First-principles data

According to r2SCAN, Cu3Al5 [Fmm2] has a total EPC strength λ of 0.351 and an electron mean free path at 300 K of 14.46 nm.
At the r2SCAN level, MgYRh₄ [F4̄3m] shows a total EPC strength λ of 0.524 and an electron mean free path at 300 K of 4.206 nm.
At the r2SCAN level, Y₂Si₃ [Imm2] shows a total EPC strength λ of 0.300 and an electron mean free path at 300 K of 8.092 nm.
According to PBEsol, Ta3Mo [P2/m] has a total EPC strength λ of 0.675 and an electron mean free path at 300 K of 5.026 nm.
At the r2SCAN level, TaRuIrCu [Pmmm] shows a total EPC strength λ of 0.400 and an electron mean free path at 300 K of 4.697 nm.
At the r2SCAN level, Li₂IrGa [F4̄3m] shows a total EPC strength λ of 0.287 and an electron mean free path at 300 K of 15.57 nm.
According to r2SCAN, ScRhCu₄ [F4̄3m] has a total EPC strength λ of 0.298 and an electron mean free path at 300 K of 5.854 nm.
According to r2SCAN, Zr₆CuSn [Pm3̄] has a total EPC strength λ of 0.245 and an electron mean free path at 300 K of 6.955 nm.